shorted MIM structure with TiN(001) plates and a (001)-oriented P4mm PbZr0.5Ti0.5O3 insulator, 16 cation planes thick, ending in (Zr,Ti)O2 below and PbO above, ordered alloy, rock-salt TiN strained to fit the film, abrupt single-domain model, polarized away from the top interface
functional: HSE06 band edges on the r²SCAN+rVV10 line-up
remark: this method missed its lab check; the electrode is strained by up to 5.5%; sensitive to spin; carriers spilled into the film in r2SCAN+rVV10, so barriers and fields reflect a pinned band edge, not the interface; electrons in the film probably pin an interface's barrier
electron barrier (interface that the polarization points away from): 0.32 eV
electron barrier (interface that the polarization points toward): 0.01 eV
hole barrier (interface that the polarization points away from): 3.21 eV
hole barrier (interface that the polarization points toward): 3.52 eV

MoSi2(110)/w-Al0.86B0.14N(0001)/MoSi2(110) heterostructure under short-circuit boundary conditions, 8 cation planes thick, ordered alloy with zigzag chains of the rarer cation, tetragonal MoSi2 strained to fit the film, abrupt single-domain model
functional: RPBE on r²SCAN+rVV10 geometries
remark: the same calculation in HSE06 missed its lab check; an electrode reconstructed
electron barrier (interface that the polarization points away from): 2.51 eV
electron barrier (interface that the polarization points toward): 2.18 eV
hole barrier (interface that the polarization points away from): 2.00 eV
hole barrier (interface that the polarization points toward): 2.33 eV

wurtzite Ga0.67Sc0.33N(0001) capacitor with Re(0001) electrodes under short-circuit boundary conditions, 8 cation planes thick, ordered alloy with zigzag chains of the rarer cation, hcp Re strained to fit the film, single domain
functional: HSE06 band edges on the r²SCAN+rVV10 line-up
remark: this method missed its lab check; an interface reacted
electron barrier (interface that the polarization points away from): 1.88 eV
electron barrier (interface that the polarization points toward): 2.03 eV
hole barrier (interface that the polarization points away from): 2.39 eV
hole barrier (interface that the polarization points toward): 2.25 eV

short-circuited VN(111)/wz-Al0.86B0.14N(0001)/VN(111) heterostructure with each electrode terminated by its N plane, 8 cation planes thick, ordered alloy with zigzag chains of the rarer cation, rock-salt VN strained to fit the film, single domain
functional: PBEsol with a finer k-mesh on r²SCAN+rVV10 geometries
remark: the same calculation in HSE06 missed its lab check; an electrode reconstructed; an interface reacted; sensitive to spin
electron barrier (interface that the polarization points away from): 3.29 eV
electron barrier (interface that the polarization points toward): 3.10 eV
hole barrier (interface that the polarization points away from): 1.16 eV
hole barrier (interface that the polarization points toward): 1.35 eV